Calculated properties

| Compound | Symmetry | Functional | Mean electron mass [m_e] |
|---|---|---|---|
| K2PbZn2Se4 | C2/m | r²SCAN+rVV10 | 0.44 |
| SnZn₃K₄F₁₂ | Im3̄m | DFT (r2SCAN) | 1.20 |
| NaYSiO4 | Pnma | DFT (r2SCAN) | 0.54 |
| LiAgRuCl6 | P-31c | DFT (r2SCAN) | 7.00 |
| ordered In₀.₇₅Al₀.₂₅P | P4̄3m | DFT (r2SCAN) | 0.15 |
| NaTlS3 | Cm | r²SCAN+rVV10 | 0.41 |
| MnNaBO₃ | C2/c | r²SCAN+U | 0.51 |
| NASICON-type MnTi₄P₆O₂₄ | - | r²SCAN+U | 36.00 |
| Fr2TlFeO4 | I-4 | r²SCAN+U | 0.55 |
| Ti₂GaKO₆ | C2/c | DFT (r2SCAN) | 6.40 |
| ZrCdAc₂O₆ | P2₁/c | DFT (r2SCAN) | 0.41 |
| CrFr₃F₆ | Fm3̄m | r²SCAN+U | 3.60 |